Calculated properties

## Al2ScCa2Se6 [C2]
PBEsol results
longitudinal wave velocity of the polycrystalline aggregate: 4.672 km s⁻¹
aggregate shear-wave velocity VS: 2.702 km s⁻¹
θD from the mean sound velocity: 313.5 K